Simulation summary

* gaseous InCl2(NEtMe), name: dichloro(ethylmethylamido)indium: binary-encounter-Bethe (BEB) theory on G0W0 levels//ωB97X-D3(BJ) (remark: not checked against measurements) electron kinetic energy at the ionisation cross-section peak (E_peak) 74 eV
* gaseous SiMe3(dmp), name: (3-dimethylaminopropyl)trimethylsilane: binary-encounter-Bethe (BEB) theory on G0W0 levels//ωB97X-D3(BJ) (remark: not checked against measurements) electron kinetic energy at the ionisation cross-section peak (E_peak) 70 eV
* gaseous SbBr2, name: antimony dibromide: binary-encounter-Bethe (BEB) theory on G0W0 levels//ωB97X-D3(BJ) (remark: not checked against measurements) electron kinetic energy at the ionisation cross-section peak (E_peak) 56 eV
* gaseous Ge2, name: digermanium: binary-encounter-Bethe (BEB) theory on G0W0 levels//ωB97X-D3(BJ) (remark: not checked against measurements) electron kinetic energy at the ionisation cross-section peak (E_peak) 42 eV
* gaseous AsMe2(NiPr2), name: (diisopropylamino)dimethylarsine: binary-encounter-Bethe (BEB) theory on Hartree-Fock orbitals with an ωB97M-V threshold (remark: not checked against measurements) electron kinetic energy at the ionisation cross-section peak (E_peak) 72 eV
* gaseous GaMe2(NiPr2), name: (diisopropylamido)dimethylgallium: binary-encounter-Bethe (BEB) theory on G0W0 levels//ωB97X-D3(BJ) (remark: not checked against measurements) electron kinetic energy at the ionisation cross-section peak (E_peak) 73 eV
* gaseous SePh2, name: diphenylselenium: binary-encounter-Bethe (BEB) theory on Hartree-Fock orbitals with an ωB97M-V threshold (remark: not checked against measurements) electron kinetic energy at the ionisation cross-section peak (E_peak) 71 eV
* gaseous SnF4(NCMe), name: (acetonitrile)tetrafluorotin: binary-encounter-Bethe (BEB) theory on G0W0 levels//ωB97X-D3(BJ) (remark: not checked against measurements) electron kinetic energy at the ionisation cross-section peak (E_peak) 99 eV
* gaseous PEt3, name: triethylphosphine: binary-encounter-Bethe (BEB) theory on G0W0 levels//ωB97X-D3(BJ) (remark: not checked against measurements) electron kinetic energy at the ionisation cross-section peak (E_peak) 68 eV
* gaseous GeI, name: iodogermylidyne radical: binary-encounter-Bethe (BEB) theory on G0W0 levels//ωB97X-D3(BJ) (remark: not checked against measurements) electron kinetic energy at the ionisation cross-section peak (E_peak) 48 eV
* gaseous GaMe2(NHMe), name: dimethyl(methylamido)gallium: binary-encounter-Bethe (BEB) theory on G0W0 levels//ωB97X-D3(BJ) (remark: not checked against measurements) electron kinetic energy at the ionisation cross-section peak (E_peak) 74 eV
* gaseous Sn(O2CH)2, name: bis(formato)tin: binary-encounter-Bethe (BEB) theory on G0W0 levels//ωB97X-D3(BJ) (remark: not checked against measurements) electron kinetic energy at the ionisation cross-section peak (E_peak) 86 eV
* gaseous AlMe2(NC4H8), name: dimethyl(pyrrolidino)aluminium: binary-encounter-Bethe (BEB) theory on Hartree-Fock orbitals with an ωB97M-V threshold (remark: not checked against measurements) electron kinetic energy at the ionisation cross-section peak (E_peak) 72 eV
* gaseous SO(OH)2, name: sulfurous acid: binary-encounter-Bethe (BEB) theory on G0W0 levels//ωB97X-D3(BJ) (remark: not checked against measurements) electron kinetic energy at the ionisation cross-section peak (E_peak) 92 eV
* gaseous SnF4(OH2), name: aquatetrafluorotin: binary-encounter-Bethe (BEB) theory on G0W0 levels//ωB97X-D3(BJ) (remark: not checked against measurements) electron kinetic energy at the ionisation cross-section peak (E_peak) 108 eV
* gaseous BMe2(NEt2), name: (diethylamino)dimethylborane: binary-encounter-Bethe (BEB) theory on G0W0 levels//ωB97X-D3(BJ) (remark: not checked against measurements) electron kinetic energy at the ionisation cross-section peak (E_peak) 72 eV